First-principles data

| compound | theory | remark | electronic contribution to the reaction energy [eV] | reaction Gibbs energy at 200 °C with all gaseous species at partial pressures of 1 bar [eV] | reaction Gibbs energy at 300 °C with all gaseous species at partial pressures of 1 bar [eV] | reaction Gibbs energy at 400 °C with all gaseous species at partial pressures of 1 bar [eV] |
|---|---|---|---|---|---|---|
| reaction Zn(C2H5)2(g) + 1/2 [NiCl2]2(g) → Ni(s) + ZnCl2(g) + C2H4(g) + C2H6(g) | rev-vdW-DF2 | this method missed its lab check, putting depositions too far uphill | -2.36 | -3.12 | -3.27 | -3.41 |
| deposition of W(s) from WOCl4(g) and 1/2 CH3CH(CH3)OH(g), releasing 3/2 CO(g) and 4 HCl(g) | rev-vdW-DF2 | this method missed its lab check, putting depositions too far uphill | 4.39 | 1.24 | 0.69 | 0.13 |